First-principles data

## α-quartz SiO2 (space group P3221), interstitial H, charge -1, C1 symmetry, local vibrational mode: the 3rd highest of 3, in a phonon gap
RPBE at r2SCAN's lattice results
remark: its lab check passed, but had no case like this
harmonic frequency: 953 1/cm

## Si(111) with 100% of its topmost atoms present as Si–H (one H each), band of the rock of CH2 bonded to C and N (mixed with the rock of CH3 bonded to C; 3 modes per cell) at the reacting site after the step Si-H* + Hf(NEtMe)4 → Si-Hf(NEtMe)3* + HNEtMe, cell area 1.2 nm²
r2SCAN+rVV10 results
remark: the product may have lower forms
intensity-weighted band center in the harmonic approximation: 791 1/cm
harmonic freq. (deuterated, H → D): 585 1/cm

## HfO2 (space group Pca21), C on O's site next to Sc on Hf's site, charge -1, at a 3-fold site of O, C1 symmetry, local vibrational mode: the only one
RPBE at r2SCAN's lattice results
remark: its lab check passed, but had no case like this; the structure may be metastable in r2SCAN; may lie within the host's longitudinal optical band
harmonic frequency: 795 1/cm

## NH2/NH3-terminated AlN(0001) (3:1 ratio, all surface Al atoms capped), band of the N-H stretch of hydrogen-bonded NH3 bonded to Al (the lower in wavenumber of 2 such; 3 modes per cell), cell area 1.0 nm²
PBEsol results
remark: the slab has an unscreened polarization field
intensity-weighted band center in the harmonic approximation: 2765 1/cm